Calculated properties

pristine MgO (100) facet, surface Mg atom (bonded to 5 O, and to F of the adsorbate; 0.1 Å above the adsorbate-free surface's top heavy atom) beside reacted NF3 (split into FN (on Mg and O) and 2 × F (on Mg)), adsorbed at an areal density of 0.71/nm² by HSE06 ΔSCF on r2SCAN+rVV10 geometries (remark: its lab check passed, but had no case like this; its calibration, in a metal, may not carry over; other products may be lower) -> Mg 2p3/2 core-level binding energy (CLBE, from the surface's pre-adsorption vacuum level, aligned to one measured peak) 54.22 eV